Simulation summary

When TaCu3Se2S2 (Cmm2) is calculated with WC (remark: doubtful: it includes the strain energy of another functional's geometry), the excess enthalpy over a mechanical mixture of P-43m Cu3TaS4 and P-43m Cu3TaSe4 is -3.921 meV atom⁻¹.
When TaCu3SeS3 (R3m) is calculated with rSCAN (remark: doubtful: it includes the strain energy of another functional's geometry), the excess enthalpy over a mechanical mixture of P-43m Cu3TaS4 and P-43m Cu3TaSe4 is -2.780 meV atom⁻¹.